Calculations on the band of the torsion of OH bonded to Si (one mode per cell) at the reacting site after the step O-HfI3* + H → O-HfI2* + HI (earlier: HfI4 binds at O-H and loses I as HI) on Q³ α-cristobalite SiO2(101) surface (4.9 SiOH nm⁻²) (simulation cell of 1.6 nm²) with r2SCAN+rVV10 (remark: not checked against measurements; the product may have lower forms) yield an infrared intensity (per cell, field normal to the surface) of 0.5 km/mol.